Calculated properties

Mo6ZnGa3N2 in R32
functional: DFT (r2SCAN)
ΔE_f: -0.20 eV atom⁻¹

Mg2Ti5ReN8 in Immm
functional: DFT (r2SCAN)
ΔE_f: -1.50 eV atom⁻¹

Zn4Ta3NF20 in C2/m
functional: DFT (r2SCAN)
ΔE_f: -2.96 eV atom⁻¹

Sr14Ni7O27 in P321
functional: DFT (r2SCAN)
ΔE_f: -2.25 eV atom⁻¹

GdNi7O12 in Im-3
functional: DFT (r2SCAN)
ΔE_f: -1.39 eV atom⁻¹

Hf2Ni3Si4 in Cmce
functional: DFT (r2SCAN)
ΔE_f: -0.76 eV atom⁻¹

CsCdBi in P4/nmm
functional: r2SCAN+rVV10
ΔE_f: -0.45 eV atom⁻¹

AuCu3-type ScIn3 in Pm-3m
functional: DFT (r2SCAN)
ΔE_f: -0.40 eV atom⁻¹